Calculated properties

| Crystal | Symmetry | Theory | Remark | E_f [eV/atom] |
|---|---|---|---|---|
| orthorhombic bismuth niobate | - | PBE | doubtful: it includes the strain energy of another functional's geometry | -2.06 |
| rhombohedral InAlAsSb | R3m, No. 160 | PBEsol | - | -0.19 |
| tetragonal WGeSi | I4mm, No. 107 | revPBE | - | -0.07 |
| IrAu | Pm-3m | PBEsol | - | 0.65 |
| monoclinic MoCrO6 | Pm, No. 6 | PBE+D3(BJ) | - | -1.76 |
| orthorhombic Cs2Pb2Cl3Br3 | Pmmm, No. 47 | PBEsol | - | -1.48 |
| orthorhombic ordered Zr0.5Ti0.5Ge | Pmmn, No. 59 | PW91 | doubtful: it includes the strain energy of another functional's geometry | -0.53 |
| tetragonal ordered Zr0.5Hf0.5O2 | P-4m2, No. 115 | PBEsol | - | -3.54 |